DFT results

Neutral interstitial C in Ta₄WC₂N₃ [#156] (40-atom cell) was studied in BEEF-vdW (remark: doubtful: the average over energy may be far from the value at the Fermi level itself, and can even change the other way), where its density of electronic states g(E) within roughly 0.4 eV on either side of the Fermi level equals 0.252 states/eV per atom.